When the pre-reaction complex of the gas-phase ligand exchange MoO2F2 + SiH(CH3)3 → MoH(O)2F + SiF(CH3)3 (multiplicity: singlet) is calculated with ωB97X-D3(BJ), the Mo-F distance (bond that the reaction breaks) is 1.86 Å, the Mo-F Mayer bond order (bond that the reaction breaks) is 0.79, the Si-H distance (bond that the reaction breaks) is 1.51 Å, the Si-H Mayer bond order (bond that the reaction breaks) is 0.77, the Mo-H distance (bond that the reaction forms) is 2.31 Å and the Mo-H Mayer bond order (bond that the reaction forms) is 0.17.

When the gas-phase metathesis MoF5 + Al(N(CH3)2)3 → Mo(N(CH3)2)F4 + Al(N(CH3)2)2F is calculated with ωB97X-D3(BJ), the Mo-F distance (reacting bond in the first reactant) is 1.81 Å, the Mo-F Mayer bond order (reacting bond in the first reactant) is 0.96, the Hirshfeld charge on the Mo in the first reactant is 1.08 e, the Al-N distance (reacting bond in the second reactant) is 1.78 Å, the Al-N Mayer bond order (reacting bond in the second reactant) is 1.11 and the Hirshfeld charge on the Al in the second reactant is 0.58 e.

When the gas-phase formation of Mo(CH3)4F2 and Al(CH3)2F from Mo(CH3)3F3 and Al(CH3)3 via ligand exchange is calculated with ωB97X-D3(BJ), the Mo-F distance (reacting bond in the first reactant) is 1.84 Å, the Mo-F Mayer bond order (reacting bond in the first reactant) is 0.96, the Hirshfeld charge on the Mo in the first reactant is 0.91 e, the Al-C distance (reacting bond in the second reactant) is 1.96 Å, the Al-C Mayer bond order (reacting bond in the second reactant) is 1.05 and the Hirshfeld charge on the Al in the second reactant is 0.59 e.